Calculated properties

[r2SCAN + Landauer transport] Cl-decorated Σ13(510)/[001] STGB in bcc-Mo, substituting for Mo, 3.95 solute atoms per nm² (remark: this method missed its lab check on pure metals' clean boundaries; may not be converged): ΔRA relative to the clean boundary = 0.671 fΩ m², areal resistance = 1.26 fΩ m², mean electron reflectance = 60.9 %, area-normalized Landauer conductance = 0.4832 ×10¹⁵ S/m²
[LAK + Landauer transport] Ni at the Σ3(112)[1-10] symmetric tilt GB in fcc Cu, substituting for Cu, 1.6 solute atoms per nm² (remark: the same calculation in r2SCAN missed its lab check on pure metals' clean boundaries; the solute hardly binds there; the solute's site lies off the boundary plane; may not be converged): ΔRA relative to the clean boundary = 0.017 fΩ m², areal resistance = 0.126 fΩ m², mean electron reflectance = 12.4 %, area-normalized Landauer conductance = 0.9848 ×10¹⁵ S/m²
[PBEsol + Landauer transport] C guest atom in an interstitial hole of the asymmetric 22° (10 -9 -1 7)/(5 -11 6 7) grain boundary of A3 (hcp) Ru, site ranked 20 of 101 from the most stable by a learned potential, 0.84 solute atoms per nm² (remark: the same calculation in r2SCAN missed its lab check on pure metals' clean boundaries): ΔRA relative to the clean boundary = 0.003 fΩ m², areal resistance = 0.670 fΩ m², mean electron reflection probability for incidence from the (10 -9 -1 7) grain = 50.9 %, mean electron reflection probability for incidence from the (5 -11 6 7) grain = 52.0 %, area-normalized Landauer conductance = 0.7675 ×10¹⁵ S/m²
[r2SCAN + Landauer transport] P at the Σ7 (321)[-111] symmetric tilt grain boundary in fcc Rh, interstitial, 3.7 solute atoms per nm² (remark: this method missed its lab check on pure metals' clean boundaries; may not be converged): ΔRA relative to the clean boundary = -0.010 fΩ m², areal resistance = 0.493 fΩ m², mean electron reflectance = 53.3 %, area-normalized Landauer conductance = 1.080 ×10¹⁵ S/m²
[LAK + Landauer transport] CsCl-type NiAl Σ3 (112)[1-10] symmetric tilt boundary with Cu replacing Al, 4.98 solute atoms per nm² (remark: the same calculation in r2SCAN missed its lab check on pure metals' clean boundaries; may not be converged): ΔRA relative to the clean boundary = 0.131 fΩ m², areal resistance = 0.437 fΩ m², mean electron reflectance = 31.4 %, area-normalized Landauer conductance = 0.7176 ×10¹⁵ S/m²